crystal & space group & theory & result \\
\hline
rhombohedral Ca$_{2}$YBiO$_{6}$ & R3, rhombohedral & DFT-r2SCAN & rms displacement at 298 K (Ca, c) 0.088 Å; rms displacement at 298 K (Ca, perpendicular to c) 0.078 Å; rms displacement at 298 K (Y, c) 0.068 Å; rms displacement at 298 K (Y, perpendicular to c) 0.065 Å; rms displacement at 298 K (Bi, c) 0.061 Å; rms displacement at 298 K (Bi, perpendicular to c) 0.057 Å \\
orthorhombic Ti$_{2}$GeSi$_{3}$ & C222$_{1}$, orthorhombic & DFT-r2SCAN & rms displacement at 298 K (Ti, a) 0.055 Å; rms displacement at 298 K (Ti, b) 0.061 Å; rms displacement at 298 K (Ti, c) 0.055 Å; rms displacement at 298 K (Ge, a) 0.068 Å; rms displacement at 298 K (Ge, b) 0.073 Å; rms displacement at 298 K (Ge, c) 0.064 Å \\
CrSnO4 & C2/m & r2SCAN+U & rms displacement at 298 K (Cr, a) 0.057 Å; rms displacement at 298 K (Cr, b) 0.054 Å; rms displacement at 298 K (Cr, c) 0.056 Å; rms displacement at 298 K (Sn, a) 0.059 Å; rms displacement at 298 K (Sn, b) 0.058 Å; rms displacement at 298 K (Sn, c) 0.049 Å \\
YPtSn & P-62m & DFT-r2SCAN & rms displacement at 298 K (Y, c) 0.080 Å; rms displacement at 298 K (Y, perpendicular to c) 0.079 Å; rms displacement at 298 K (Pt, c) 0.087 Å; rms displacement at 298 K (Pt, perpendicular to c) 0.077 Å; rms displacement at 298 K (Sn, c) 0.075 Å; rms displacement at 298 K (Sn, perpendicular to c) 0.073 Å \\
monoclinic Lu$_{5}$Ru$_{2}$O$_{12}$ & C2/m, monoclinic & DFT-r2SCAN & rms displacement at 298 K (Lu, a) 0.059 Å; rms displacement at 298 K (Lu, b) 0.064 Å; rms displacement at 298 K (Lu, c) 0.061 Å; rms displacement at 298 K (Ru, a) 0.051 Å; rms displacement at 298 K (Ru, b) 0.051 Å; rms displacement at 298 K (Ru, c) 0.056 Å \\
trigonal LaRhIrO$_{6}$ & P$\bar{3}$1c, trigonal & DFT-r2SCAN & rms displacement at 298 K (La, c) 0.073 Å; rms displacement at 298 K (La, perpendicular to c) 0.093 Å; rms displacement at 298 K (Rh, c) 0.079 Å; rms displacement at 298 K (Rh, perpendicular to c) 0.066 Å; rms displacement at 298 K (Ir, c) 0.078 Å; rms displacement at 298 K (Ir, perpendicular to c) 0.065 Å \\
monoclinic PuH$_{2}$CP$_{2}$O$_{6}$ & C2/m, monoclinic & DFT-r2SCAN & rms displacement at 298 K (C, a) 0.108 Å; rms displacement at 298 K (C, b) 0.076 Å; rms displacement at 298 K (C, c) 0.088 Å; rms displacement at 298 K (P, a) 0.086 Å; rms displacement at 298 K (P, b) 0.071 Å; rms displacement at 298 K (P, c) 0.076 Å \\
AgRh(PO4)2 & P-1 & DFT-r2SCAN & rms displacement at 298 K (Ag, a) 0.088 Å; rms displacement at 298 K (Ag, b) 0.109 Å; rms displacement at 298 K (Ag, c) 0.080 Å; rms displacement at 298 K (Rh, a) 0.061 Å; rms displacement at 298 K (Rh, b) 0.061 Å; rms displacement at 298 K (Rh, c) 0.066 Å \\